KFeCl3 (space group Pnma); r2SCAN+U; isochoric specific heat at 298 K 0.590 J/(g K)